Simulation summary

Compound, Space group, System, Method, Remark, Result
A15 V3Ir, -, under biaxial strain of +3.6% in the (111) plane, mTASK, -, density of states within about 0.2 eV of the Fermi level 0.489 states/eV per atom
V3Mo5, P4/mmm, at 12 GPa, r2SCAN+rVV10, "doubtful: the average over energy may be far from the value at the Fermi level itself, and can even change the other way", density of states within about 0.2 eV of the Fermi level 0.515 states/eV per atom
In4Co, I4/mmm, -, WC, -, density of states within about 0.2 eV of the Fermi level 0.650 states/eV per atom
tetragonal HfNb2Pt, P4_2/mmc, in the TiNb2Pt lattice, GGA-PBEsol, -, density of states within about 0.2 eV of the Fermi level 0.664 states/eV per atom
orthorhombic ordered W0.5Mo0.5Si, Imm2, in the WTiSi2 lattice, r²SCAN, -, "density of states within about 0.2 eV of the Fermi level 0.740 states/eV per atom; mean Fermi velocity 5.073 10⁵ m/s; Drude plasma energy (mean over directions) 6.414 eV; resistivity times mean free path, ρλ (mean over directions) 6.858 10⁻¹⁶ Ω m²"
tetragonal Sc2NbZn, P4/mmm, -, HISS, -, density of states within about 0.2 eV of the Fermi level 0.526 states/eV per atom; mean Fermi velocity 4.356 10⁵ m/s
ScNi2Si, P63/mmc, -, GGA-PBEsol, -, density of states within about 0.2 eV of the Fermi level 0.519 states/eV per atom; shear modulus (Hill average) 77.65 GPa; Young's modulus (Hill average) 199.1 GPa; elastic constant C11 295.3 GPa; elastic constant C12 125.2 GPa; elastic constant C13 86.12 GPa
tetragonal Nb6VZn, I4/mmm, -, DFT-LDA, -, density of states within about 0.2 eV of the Fermi level 1.232 states/eV per atom
L12 ZnPt3, Pm-3m, on the lattice of MnPt3, HSE, -, density of states within about 0.2 eV of the Fermi level 0.627 states/eV per atom; mean Fermi velocity 5.958 10⁵ m/s
Pd3Au, I4/mmm, -, HSE, -, density of states within about 0.2 eV of the Fermi level 0.915 states/eV per atom; mean Fermi velocity 4.018 10⁵ m/s
trigonal Hg4OTe3, P3m1, -, HSE, -, density of states within about 0.2 eV of the Fermi level 0.065 states/eV per atom
YZrC2, P4/mmm, on the lattice of YZrN2, GGA-PBEsol, -, "density of states within about 0.2 eV of the Fermi level 0.380 states/eV per atom; mean Fermi velocity 6.758 10⁵ m/s; Drude plasma energy (mean over directions) 6.099 eV; Drude plasma energy (in the basal plane) 6.145 eV; Drude plasma energy (along c) 6.006 eV; resistivity times mean free path, ρλ (mean over directions) 9.354 10⁻¹⁶ Ω m²"
W2N, P63/mmc, "+4.5% biaxial strain in the (10-10) plane, other dimensions held", HSE, -, "density of states within about 0.2 eV of the Fermi level 0.447 states/eV per atom; energy relative to the unstrained cell 122.4 meV/atom; mean in-plane stress, positive in tension 32.46 GPa"
antiperovskite La3InO, Pm-3m, +1.5% uniaxial strain along [110], HSE, -, "density of states within about 0.2 eV of the Fermi level 0.484 states/eV per atom; energy relative to the unstrained cell 1.630 meV/atom; uniaxial stress, positive in tension 1.394 GPa"
TaO, P4/nmm, +2.4% uniaxial strain along [001], r²SCAN, -, density of states within about 0.2 eV of the Fermi level 0.639 states/eV per atom; mean Fermi velocity 3.883 10⁵ m/s
cubic ZrAgCuSn, F-43m, in the ZrRhCuSn lattice, r²SCAN, -, density of states within about 0.2 eV of the Fermi level 0.416 states/eV per atom; mean Fermi velocity 4.939 10⁵ m/s
cubic Zr4N, Pm-3m, -, HSE, -, density of states within about 0.2 eV of the Fermi level 0.709 states/eV per atom
cubic TiFeNiAl, F-43m, under biaxial strain of +1.5% in the (001) plane, mBEEF, -, "density of states within about 0.2 eV of the Fermi level 0.357 states/eV per atom; mean Fermi velocity 3.569 10⁵ m/s; spin polarisation near the Fermi level 90.11 %; largest spin moment on one atom 1.150 μB; energy relative to the unstrained cell 3.639 meV/atom; mean in-plane stress, positive in tension 3.936 GPa"
trigonal ordered Sn0.25Si0.25Ge0.5, P3m1, under biaxial strain of +1% in the (0001) plane, r²SCAN, "doubtful: the average over energy may be far from the value at the Fermi level itself, and can even change the other way", density of states within about 0.2 eV of the Fermi level 0.039 states/eV per atom
trigonal WZrS2Se2, P3m1, under biaxial strain of -0.8% in the (0001) plane, BEEF-vdW, -, "density of states within about 0.2 eV of the Fermi level 0.253 states/eV per atom; energy relative to the unstrained cell 1.793 meV/atom; mean in-plane stress, positive in tension -1.514 GPa"
orthorhombic MgPtPdGa, Pmmm, -, SCAN, -, density of states within about 0.2 eV of the Fermi level 0.281 states/eV per atom; mean Fermi velocity 8.777 10⁵ m/s
cubic NbV2, Fd-3m, -, r²SCAN, -, "density of states within about 0.2 eV of the Fermi level 1.513 states/eV per atom; Drude plasma energy (mean over directions) 3.201 eV; resistivity times mean free path, ρλ (mean over directions) 9.347 10⁻¹⁶ Ω m²"
trigonal In3AlN3P, P3m1, -, AM05+SOC, -, density of states within about 0.2 eV of the Fermi level 0.086 states/eV per atom
monoclinic iron chromium sulfide, C2/m, under biaxial strain of -0.8% in the (001) plane, optB88-vdW, -, density of states within about 0.2 eV of the Fermi level 0.721 states/eV per atom